Formula  Space group  Functional  Reciprocal of the direction-averaged inverse hole effective mass [m_e]
Hg₃PbSeTe₃  Pmm2  PBEsol+D3(BJ)  2.164